formula  space group  functional  remark  magnetic moment [μB/atom]
orthorhombic CaCuScTe3  Cmcm, No. 63  r2SCAN+rVV10  -  0.00
V4MnB2P  I4/mcm  r²SCAN  -  0.00
monoclinic Na3MgNi4O8  P2/m, No. 10  r²SCAN  the magnetic order is undecided  0.19
cubic Sr2Os2O7  Fd-3m, No. 227  r²SCAN  -  0.00